Simulation summary

- diamond cubic silicon [#227], Au–Te defect pair (Au_{Si}–Te_{Si}), lowest-energy configuration for each charge state: r2SCAN meta-GGA minimum principal component of the elastic dipole tensor, charge state -1, Fermi level at the valence band maximum (positive for expansion) 8.7 eV, P_2 (principal elastic dipole components ordered P_1 ≤ P_2 ≤ P_3, positive = expansive), q = -1, E_F = E_VBM 10.2 eV, P_1 in the -1 charge state for E_F = E_v (elastic dipole principal values ordered P_1 ≥ P_2 ≥ P_3, positive for dilatation of the crystal) 10.2 eV
- PCH₃ adsorbed on the Al/Cu-terminated (101) surface of θ-CuAl₂: RPBE//rev-vdW-DF2 (remark: the same calculation in rev-vdW-DF2 missed its lab check) formation energy taking CH₄(g), PH₃(g) and H₂(g) as reference states 0.15 eV
- Se vacancy with added Cl near the interface of amorphous HfO₂ on monolayer WSe₂, at a depth of 1.6 Å in single-layer WSe₂ from interface 1: TASK (remark: one site in one model; a metastable level in HSE06; its depth differs with its charge; the same calculation in HSE06 missed its lab check) energy separation from the monolayer WSe₂ VBM up to the (0/-1) transition level 1.02 eV
- a-SiO₂ (4.1 OH/nm²), band of the Si-O stretch of OH bonded to Si (the lower in wavenumber of 2 such; one mode per cell) at the reacting site after the step O-H* + SiMe3(NMe2) → O-SiMe2(NMe2)* + CH4, computational cell 1.5 nm² in area: rev-vdW-DF2 (remark: one small patch, and a learned potential made the glass; the product may have lower forms) mean bond length ⟨r⟩ of the stretching bonds 1.638 Å
- the gas-phase oxidative addition RhCl3 + HF → RhHCl3F: r2SCAN-D4//ωB97X-D3(BJ) (remark: the same calculation in ωB97M-V missed its lab check on transition metals' reaction enthalpies; a ground state's spin is unsure; a species has a lower, rearranged form) H(products) − H(reactants) at 298 K 83.4 kJ/mol
- one-third dissociated H₂S monolayer on zinc-blende ZnS(110) (one molecule per surface Zn, fragments SH and H), band of the S-H stretch of weakly hydrogen-bonded SH2 bonded to Zn (the 3rd highest in wavenumber of 4 such; one mode per cell), computational cell 1.2 nm² in area: DFT (PBEsol) mean bond length ⟨r⟩ of the stretching bonds 1.397 Å
- reaction Ti(N(CH3)2)3(Cp)* + H* → Ti(N(CH3)2)2(Cp)* + HN(CH3)2* on N/Ti-terminated TiN(100): rev-vdW-DF2 (remark: this method puts whole depositions too far uphill) energy of reaction with all species adsorbed separately -2.09 eV
- non-crystalline Ga-Zn oxide of metal composition Ga:Zn = 1:5, O atom (bonded to 3 Zn; to 4 Zn without the defect; 3.21 Å from the defect) at an O vacancy (charge +2; the missing O was bonded to 2 Ga and 1 Zn; nearest metals Zn at 2.3 Å, Ga at 2.9 Å, Ga at 2.9 Å, Zn at 3.0 Å and Zn at 3.2 Å): r2SCAN meta-GGA (remark: not checked against measurements; a learned potential made the glass; includes a lasting rearrangement of the glass; without the cell's charged background, about 0.2 eV higher per unit of positive charge; with the core hole its sign may differ) initial-state O 1s core-level shift (CLS) from the mean O binding energy in the defect-free film 0.33 eV, initial-state chemical shift of the O 1s XPS binding energy from the same atom's defect-free value 0.04 eV